KSnS4 (P21/c): calculated and measured properties

Band gap
- calculated, HSE: 2.31 eV
- calculated, r2SCAN+rVV10: 1.69 eV
- lab: 2.08 eV (monoclinic)
- lab: 2.16 eV (monoclinic)

Density
- calculated, r2SCAN+rVV10: 2.97 g/cm³
- lab: 2.95 g/cm³ (monoclinic, calculated from the measured cell, X-ray)